First-principles data

| formula | space group | case | method | remark | surface energy [J/m²] | experimental value |
|---|---|---|---|---|---|---|
| wurtzite CdSe | P63mc | (10-10) surface, 15.2 Å film | DFT (PBE) | - | 0.2 | - |
| fcc Pd | - | (1 1 0) facet, film 13.9 angstroms in thickness | DFT-LDA | doubtful: it includes the strain energy of another functional's geometry | 2.2 | Pd (fcc, Fm-3m): mean surface energy 2.1 J/m² |
| Ca2P | R-3m | (10-11) surface, 14.2 Å film | r2SCAN meta-GGA | doubtful: it includes the strain energy of another functional's geometry | 0.6 | - |
| LuReNiAl | No. 216 | (1 1 0) facet, film 8.9 angstroms in thickness | PET-OMat-S (machine-learned potential) | - | 0.9 | - |
| L12 Fe₃Pt | - | (1 1 1) facet, film 4.2 angstroms in thickness | WC | doubtful: it includes the strain energy of another functional's geometry | 2.2 | - |
| Ge₂STe | No. 8 | (0 1 0) facet, film 4.0 angstroms in thickness | DFT (PBEsol) | doubtful: it includes the strain energy of another functional's geometry | 0.3 | - |
| ilmenite NaSbO₃ | - | (112̄0) facet, film 5.3 angstroms in thickness | DFT (PBEsol) | - | 1.0 | - |
| delta-CsPbI₃ | No. 62 | (0 1 0) facet, film 9.5 angstroms in thickness | revPBE | doubtful: it includes the strain energy of another functional's geometry | 0.1 | - |
| FeB-type HfSi | - | (1 0 0) facet, film 13.8 angstroms in thickness | DFT (PBE) | - | 2.4 | - |
| Al₃NPAs | No. 156 | (112̄0) facet, film 7.3 angstroms in thickness | PBE+D2 | doubtful: it includes the strain energy of another functional's geometry | 0.6 | - |
| GaAl₃As₄ | No. 160 | (112̄0) facet, film 6.0 angstroms in thickness | DFT-LDA | - | 0.9 | - |
| BaMnCoAs₂ | No. 119 | (1 0 0) facet, film 6.0 angstroms in thickness | SevenNet-l3i5 (machine-learned potential) | - | 0.6 | - |
| L11 PtCu | No. 166 | (101̄0) facet, film 4.7 angstroms in thickness | BLYP | doubtful: it includes the strain energy of another functional's geometry | 1.4 | - |
| NbWMoC₃ | No. 38 | (0 1 0) facet, film 5.9 angstroms in thickness | PET-OMat-S (machine-learned potential) | - | 3.1 | - |
| LiAlO₂ | No. 92 | (0 0 1) facet, film 7.9 angstroms in thickness | LAK | doubtful: it includes the strain energy of another functional's geometry | 1.8 | - |
| BaHfS3 | P3m1 | (11-20) surface, 6.7 Å film | PET-OMat-S (machine-learned potential) | - | -0.1 | - |
| WAs₂ | No. 12 | (1 0 0) facet, film 16.0 angstroms in thickness | r2SCAN meta-GGA | doubtful: it includes the strain energy of another functional's geometry | 1.2 | - |
| W₂GeSi₃ | No. 99 | (1 1 0) facet, film 4.6 angstroms in thickness | rev-vdW-DF2 | doubtful: it includes the strain energy of another functional's geometry | 2.3 | - |
| TiVO₄ | No. 31 | (1 0 0) facet, film 7.4 angstroms in thickness | DFT (PBEsol) | - | 0.4 | - |
| LiCdPtSn | No. 216 | (1 1 0) facet, film 4.6 angstroms in thickness | PET-OMAD-S (machine-learned potential) | - | 0.8 | - |
| γ-Y₂Si₂O₇ | - | (0 1 0) facet, film 10.8 angstroms in thickness | DFT (PBE) | doubtful: it includes the strain energy of another functional's geometry | 0.9 | - |
| HfTiSe₄ | No. 7 | (0 1 0) facet, film 19.4 angstroms in thickness | MACE-MPA-0 (machine-learned potential) | - | 0.6 | - |
| MoPt | Pmma | (001) surface, 9.8 Å film | DFT-LDA | - | 2.7 | - |
| HgZnTe₂ | No. 160 | (112̄0) facet, film 8.8 angstroms in thickness | PET-OMAD-S (machine-learned potential) | - | 0.2 | - |